DFT results

At the TASK level, an O vacancy with 2 of its neighboring O swapped for 2 N, near the a-HfO2/a-In2O3 interface (2.4 Å from interface 1 on the amorphous In2O3 side) (remark: one site in one model; a metastable level in HSE06; the glass itself may hold the carrier; includes a wider rearrangement of the stack; the same calculation in HSE06 missed its lab check) shows a +1/0 trap level above the valence band edge of amorphous In2O3 of 0.74 eV.